Computed values

ilmenite-type cadmium metastannate (+0.8% uniaxial strain parallel to [0001]) was studied in LDA, where its electron effective mass equals 0.16 m_0. K$_4$BeAs$_2$ (#166) was studied in LDA (remark: doubtful), where its directionally averaged hole effective mass (harmonic mean) equals 2.150 m_0. Within PBEsol, MgZnSi$_2$N$_4$ (#4) (under uniaxial strain of +1.6% in the [100] direction, other dimensions fixed) is found to have a total energy per atom referenced to zero strain of 2.718 meV per atom and a stress along the uniaxial loading direction (positive for tension) of 5.355 GPa. Mg$_2$ZnO$_3$ (#156) (P3m1 chemical order, 33% hetero-pairs) was studied in MACE-MPA-0 (machine-learned potential), where its energy relative to the P3m1 ordering with 17% unlike pairs equals -2.593 meV per atom. NbW$_2$MoC$_4$ (#35) was studied in PBE, where its calculated band gap E$_g$ equals 0.00 eV. Within PBEsol, BaCaZrNbO$_6$ (#216) is found to have a density of 5.589 g/cm³, a mean nearest-neighbor separation of 2.187 angstrom, a cell length a of 8.162 angstrom and a mean distance between the calcium site and the 12 closest atoms of 2.886 angstrom. Within revPBE, RuCo$_3$Si$_4$ (#146) is found to have a DOS within ~0.2 eV of E$_F$ of 0.566 states/eV per atom, a spin polarisation near the Fermi level of -46.72 % and a largest local magnetic moment (spin contribution) of 0.277 μ_B. dicobalt phosphide (Co$_2$P) (#225) (cell parameters taken from Rh$_2$P) was studied in MACE-MPA-0 (machine-learned potential), where its softest optical mode frequency at q = 0 (negative if unstable) equals 172.1 1/cm.